Task: estimate the GGA-PBEsol result for ordered Ga0.25Al0.75Sb0.75As0.25 [R3m, #160] (remark: doubtful: the gap is so narrow that the bands may be inverted).
Answer: CBM effective mass 0.05 m0

Task: estimate the PBEsol0+SOC result for Mg2Cd4TeSSe4 [C2/m, #12].
Answer: cell volume per atom 22 A^3/atom